LaIrAl5 in P4/mmm, No. 123 was studied in PET-OMAD-S (machine-learned potential), where its average volume per atom equals 19 Å^3/atom.

Within r2SCAN+D3(BJ), HfTi2S5Se in P3m1, No. 156 is found to have an average volume per atom of 21 Å^3/atom.

Sn3Si4Ge2C3 in Cm, No. 8 was studied in GGA-PBEsol, where its average volume per atom equals 18 Å^3/atom.

Within MACE-MPA-0 (machine-learned potential), SrYZn4 in Immm, No. 71 is found to have an average volume per atom of 23 Å^3/atom.

Cu2ZnGeTe4 in I-42m (+1.5% uniaxial strain along [100]) was studied in r²SCAN, where its average volume per atom equals 27 Å^3/atom.

HfCo2In in Fm-3m, No. 225 was studied in r²SCAN, where its average volume per atom equals 15 Å^3/atom.

Na4InI5 in Immm was studied in PET-MAD-S 1.6 (machine-learned potential), where its average volume per atom equals 35 Å^3/atom.

ordered Cd0.2Zn0.8Se in R3m, No. 160 (-0.75% (0001) biaxial strain) was studied in r2SCAN+D3(BJ), where its average volume per atom equals 23 Å^3/atom.

Within GGA-PBEsol, TaRh in P4/nmm, No. 129 is found to have an average volume per atom of 16 Å^3/atom.

Within B1WC, Sc2Al3AgSe8 in Imm2, No. 44 is found to have an average volume per atom of 23 Å^3/atom.

Sr2ScO3Cl in P4/nmm, No. 129 (uniaxial strain ∥ [110]: +1.5%) was studied in SevenNet-l3i5+D3(BJ) (machine-learned potential), where its average volume per atom equals 17 Å^3/atom.

Mg3HgSe4 in P-43m was studied in PET-MAD-S 1.6 (machine-learned potential), where its average volume per atom equals 27 Å^3/atom.

Within SevenNet-l3i5+D3(BJ) (machine-learned potential), Ba2CuNiO4 in C2/m (-3% biaxial strain in the (001) plane) is found to have an average volume per atom of 15 Å^3/atom.

Within SCAN, Ti2PtIrCu2Al2 in P-4m2, No. 115 is found to have an average volume per atom of 14 Å^3/atom.

LaHg3Al in I4mm was studied in GGA-PBEsol, where its average volume per atom equals 23 Å^3/atom.

Within PBEsol+D3(BJ), LiSr2PO in P4/mmm is found to have an average volume per atom of 19 Å^3/atom.